First-principles data

| crystal | space group | case | theory | result |
|---|---|---|---|---|
| trigonal Zn2Ni6Sr4NaSi | P-3m1 | - | r2SCAN+rVV10 | bulk modulus 40 GPa |
| Ag2S3 | Fdd2 | Cl on S's site | the study of a defect (r2SCAN+rVV10, against HSE06's band edges) | defect's formation energy in mid-gap, under the growth that favours it -0.51 eV |
| hexagonal SrO | P63/mmc | - | DFT (r2SCAN) | elongation of the equilibrium shape 1.23; flatness of the equilibrium shape 1; share of the equilibrium shape on its main form of face 46 %; mean surface energy of the equilibrium shape 0.95 J/m²; formation energy of a 5 nm particle -2.797 eV per atom; sphericity of the equilibrium shape 0.93 |
| tetragonal W12O35S | P4mm | - | hybrid DFT (HSE06) | formation energy -2.04 eV per atom |